Calculated properties

## CaYPd₂Sn₂ (P3̄m1, #164)
PET-MAD-S 1.6 (machine-learned potential) results
V/N: 22.6 Å^3/atom

## Sc3Ga2N5 (I-4m2), -1.2% biaxial strain in the (001) plane
PET-MAD-S 1.6+D3(BJ) (machine-learned potential) results
V/N: 12.9 Å^3/atom

## Cs2SrF4 (I4/mmm)
vdW-DF results
V/N: 25.3 Å^3/atom

## NiSbO2 (C2221), spins alternating (100) planes
r2SCAN results
V/N: 13.6 Å^3/atom

## NbPd₂ (Immm, #71)
PBEsol results
V/N: 15.2 Å^3/atom

## C₈H₁₈N₂S₄ (C2/m, #12)
HSE06+D3 results
V/N: 11.1 Å^3/atom

## ZrSnTe₄ (Cmc2₁, #36), ε_[010] = +1.5%, uniaxial
r2SCAN+D3(BJ) results
V/N: 32.2 Å^3/atom

## Cd₄SeSTe₂ (Aem2, #39)
PBEsol results
V/N: 30.1 Å^3/atom